[DFT (r2SCAN)] ZrNiRuGa (space group F-43m), 99Ru Mössbauer spectrum: ruthenium isomer shift referenced to metallic ruthenium = -0.27 mm/s, nuclear quadrupole coupling constant of ruthenium = 0.00 mm/s
[DFT (r2SCAN)] TiRuRhGa intermetallic (space group F-43m), Ru-99 Moessbauer spectrometry: ruthenium isomer shift referenced to metallic ruthenium = -0.42 mm/s, nuclear quadrupole coupling constant of ruthenium = 0.00 mm/s
[DFT (r2SCAN)] CrRuIr4 intermetallic (space group C2/m), Ru-99 Moessbauer spectrometry: ruthenium isomer shift referenced to metallic ruthenium = -0.12 mm/s, nuclear quadrupole coupling constant of ruthenium = -0.23 mm/s, electric field gradient (EFG) V_zz at ruthenium nuclei = -3.02 ×10²¹ V/m², (V_xx − V_yy)/V_zz at the Ru site = 0.28
[DFT (r2SCAN)] Hf2RuAu6 intermetallic (space group C2/m), Ru-99 Moessbauer spectrometry: ruthenium isomer shift referenced to metallic ruthenium = -0.42 mm/s, nuclear quadrupole coupling constant of ruthenium = -0.68 mm/s, electric field gradient (EFG) V_zz at ruthenium nuclei = -8.75 ×10²¹ V/m², (V_xx − V_yy)/V_zz at the Ru site = 0.70
[DFT (r2SCAN)] Nb3Ru4Cu intermetallic (space group I4/mmm), Ru-99 Moessbauer spectrometry: ruthenium isomer shift referenced to metallic ruthenium = -0.08 mm/s, nuclear quadrupole coupling constant of ruthenium = 0.26 mm/s, electric field gradient (EFG) V_zz at ruthenium nuclei = 3.31 ×10²¹ V/m², (V_xx − V_yy)/V_zz at the Ru site = 0.56
[DFT (r2SCAN)] TlAgRuF6 (space group C2), 99Ru Mössbauer spectrum: ruthenium isomer shift referenced to metallic ruthenium = -0.35 mm/s, nuclear quadrupole coupling constant of ruthenium = 1.86 mm/s, electric field gradient (EFG) V_zz at ruthenium nuclei = 24.0 ×10²¹ V/m², (V_xx − V_yy)/V_zz at the Ru site = 0.14
[DFT (r2SCAN)] LaRuAsO (space group P4/nmm), 99Ru Mössbauer spectrum: ruthenium isomer shift referenced to metallic ruthenium = -0.49 mm/s, nuclear quadrupole coupling constant of ruthenium = 0.34 mm/s, electric field gradient (EFG) V_zz at ruthenium nuclei = 4.36 ×10²¹ V/m², (V_xx − V_yy)/V_zz at the Ru site = 0.00
[DFT (r2SCAN)] LaTaRu2 intermetallic (space group P4/mmm), Ru-99 Moessbauer spectrometry: ruthenium isomer shift referenced to metallic ruthenium = -0.02 mm/s, nuclear quadrupole coupling constant of ruthenium = 0.28 mm/s, electric field gradient (EFG) V_zz at ruthenium nuclei = 3.64 ×10²¹ V/m², (V_xx − V_yy)/V_zz at the Ru site = 0.00
[DFT (r2SCAN)] NiRu2Ga3 intermetallic (space group Cmmm), Ru-99 Moessbauer spectrometry: ruthenium isomer shift referenced to metallic ruthenium = -0.61 mm/s, nuclear quadrupole coupling constant of ruthenium = 0.01 mm/s, electric field gradient (EFG) V_zz at ruthenium nuclei = 0.148 ×10²¹ V/m², (V_xx − V_yy)/V_zz at the Ru site = 0.94
[DFT (r2SCAN)] Ru2CrSb (space group Fm-3m), 99Ru Mössbauer spectrum: ruthenium isomer shift referenced to metallic ruthenium = -0.60 mm/s, nuclear quadrupole coupling constant of ruthenium = 0.11 mm/s, electric field gradient (EFG) V_zz at ruthenium nuclei = 1.40 ×10²¹ V/m², (V_xx − V_yy)/V_zz at the Ru site = 0.00
[DFT (r2SCAN)] TiCoRuSn (space group F-43m), 99Ru Mössbauer spectrum: ruthenium isomer shift referenced to metallic ruthenium = -0.33 mm/s, nuclear quadrupole coupling constant of ruthenium = -0.03 mm/s
[DFT (r2SCAN)] rubidium sodium ruthenium fluoride Rb2NaRuF6 (space group Fm-3m), Ru-99 Moessbauer spectrometry: ruthenium isomer shift referenced to metallic ruthenium = -0.75 mm/s, nuclear quadrupole coupling constant of ruthenium = -1.85 mm/s, electric field gradient (EFG) V_zz at ruthenium nuclei = -23.8 ×10²¹ V/m², (V_xx − V_yy)/V_zz at the Ru site = 0.00
[DFT (r2SCAN)] LaRuZn4 (space group Pmma), 99Ru Mössbauer spectrum: ruthenium isomer shift referenced to metallic ruthenium = -0.46 mm/s, nuclear quadrupole coupling constant of ruthenium = 0.97 mm/s, electric field gradient (EFG) V_zz at ruthenium nuclei = 12.5 ×10²¹ V/m², (V_xx − V_yy)/V_zz at the Ru site = 0.64
[DFT (r2SCAN)] CaRuIn4 (space group Cmcm), 99Ru Mössbauer spectrum: ruthenium isomer shift referenced to metallic ruthenium = -0.49 mm/s, nuclear quadrupole coupling constant of ruthenium = -0.31 mm/s, electric field gradient (EFG) V_zz at ruthenium nuclei = -4.05 ×10²¹ V/m², (V_xx − V_yy)/V_zz at the Ru site = 0.34
[DFT (r2SCAN)] CaRuSn intermetallic (space group P4/nmm), Ru-99 Moessbauer spectrometry: ruthenium isomer shift referenced to metallic ruthenium = -0.56 mm/s, nuclear quadrupole coupling constant of ruthenium = 0.44 mm/s, electric field gradient (EFG) V_zz at ruthenium nuclei = 5.71 ×10²¹ V/m², (V_xx − V_yy)/V_zz at the Ru site = 0.00
[DFT (r2SCAN)] scheelite-type KRuO4, Ru-99 Moessbauer spectrometry: ruthenium isomer shift referenced to metallic ruthenium = 0.77 mm/s, nuclear quadrupole coupling constant of ruthenium = -0.99 mm/s, electric field gradient (EFG) V_zz at ruthenium nuclei = -12.8 ×10²¹ V/m², (V_xx − V_yy)/V_zz at the Ru site = 0.00